DFT results

According to r2SCAN+rVV10 with HSE06 band edges, the F-43m GaP(110)/P6_3/mmc BN(0001) heterojunction has a valence band discontinuity ΔEv (positive if higher in GaP) of 1.14 eV and a conduction band discontinuity ΔEc (positive if higher in GaP) of -2.17 eV.